{"formula": "Ga7N8Sc(021) slab", "sg": "Cm", "case": "ScGa3N4 termination above Ga4N4, from the bulk band edges", "xc": "r2SCAN meta-GGA", "ionization energy [eV]": 5.15}
{"formula": "molybdenite (MoS2)", "sg": "P6_3/mmc", "case": "defect pair of titanium at the molybdenum position and chlorine at the sulfur position (Ti_{Mo}–Cl_{S})", "xc": "HSE06 hybrid DFT", "binding energy (positive if they attract) (Cl_S(+1) + Ti_Mo(-1) → Cl_S–Ti_Mo(0)) [eV]": 0.97, "binding energy (positive if they attract) (Cl_S(+1) + Ti_Mo(-2) → Cl_S–Ti_Mo(-1)) [eV]": 1.43}
{"formula": "Cs2Ba3Cu2Sb2S10", "sg": "C2/m", "case": "Cu vacancy, in the growth that favours it most", "xc": "r²SCAN+rVV10 with HSE06 band edges", "remark": "further charges may be stable; From another starting structure this defect rearranged the whole cell, so a lower form exists, its energies are upper limits, and its levels may be wrong", "formation energy with Fermi level at valence band top (charge +1) [eV]": 0.61, "formation energy with Fermi level at valence band top (charge -1) [eV]": 0.97}
{"formula": "BaSb2B4O12", "sg": "C2/c", "case": "B and Sb on each other's sites, charge: 0", "xc": "r2SCAN meta-GGA", "remark": "ends as another defect, in which an exchanged atom lies far from the site that it was given", "energy to exchange two nearby atoms [eV]": 3.75}